Computed values

| crystal | space group | system | experimental value | method | remark | result |
|---|---|---|---|---|---|---|
| RuTiO₄ | P4̄2₁m | - | - | MACE-MPA-0 (machine-learned potential) | - | volume per atom 10.8 Å³ per atom |
| VNbO₅(010) slab | Cm | 3.7 Å thick film | - | PET-OMat-S+D3(BJ) (machine-learned potential) | - | surface formation energy 0.64 J/m^2 |
| VTiC₂ | P4/mmm | - | - | PBEsol | - | volume per atom 9.3 Å³ per atom |
| BiAgK₂Sb₂ | P4̄m2 | neutral Ag vacancy (V_{Ag}), 24-atom supercell, referenced to the pure elements | - | PET-OMat-S (machine-learned potential) | - | formation enthalpy 0.28 eV |
| Sn2NBr | Pmn21 | sheet, 2 layers | - | PBE+D3(BJ) | - | E_vac − E_CBM 4.90 eV |
| Zn₂HgCd₂Te₅ | Cm | - | - | MACE-MPA-0 (machine-learned potential) | - | K0 38 GPa |
| Pt₂TaSc(010) slab | Amm2 | 7.3 Å thick film | - | PBEsol | - | surface formation energy 1.97 J/m^2 |
| zinc-blende BP | - | substitutional Zn on the B site, 1 in 27 | - | r2SCAN | - | lattice parameter along the a axis 4.565 angstrom; average bond length at the dopant site (4 nearest neighbors) 2.173 angstrom; ΔV/V (per-atom volumes) 2.168 % |
| aluminium nitride | Fm3̄m | - | AlN (P63mc): shear modulus 131 GPa, Young's modulus 308 GPa (ceramic, 298 K, dense); AlN (hexagonal, P63mc): Poisson's ratio 0.25 (ceramic) | LDA | - | G_VRH 242.8 GPa; modulus of elasticity (Hill average) 559.2 GPa; C11 466.8 GPa; C12 167.8 GPa; C44 336.0 GPa; isotropic Poisson ratio (VRH) 0.152 |
| Al₄Ni₃ | C2/m | - | - | MEAM (force field) | doubtful: it relaxed to a cell whose proportions differ from the given one's by over 8% | G_VRH 64.30 GPa; modulus of elasticity (Hill average) 167.6 GPa |
| Ni₃PdSi₄ | P2₁/m | neutral O interstitial defect (Oᵢ), 32-atom supercell | - | PBE | - | DOS near EF (about ±0.4 eV) 0.321 states/eV per atom |
| TlBiSe2 | R-3m | - | - | PBE | - | volume per atom 30.8 Å³ per atom |
| Cu2FI | P3m1 | - | - | PBE | doubtful | DOS near EF (about ±0.4 eV) 0.098 states/eV per atom |
| Ge2SiC3 | Cm | (010) surface, 8.0 Å film | - | HSE06 | doubtful: the step to a band edge, which was taken from another method's bands, may not hold here | calculated energy gap 0.00 eV |
| Ga₆P₅As | Pm | - | - | PW91 | - | calculated widest band gap in the vicinity of the Fermi level 1.274 eV; calculated HOMO-LUMO energy gap ΔEHL 1.274 eV |
| Ga₂CO(112̄0) slab | P3m1 | 10.0 Å thick film | - | PBE | doubtful | DOS near EF (about ±0.2 eV) 0.091 states/eV per atom |